DFT results

SrPb3S4 (space group P4/mmm) by r2SCAN+rVV10 => net moment 0.00 μB per atom
MgNi₇B₁₆O₃₂ (space group C2) by r2SCAN+U => net moment 0.04 μB per atom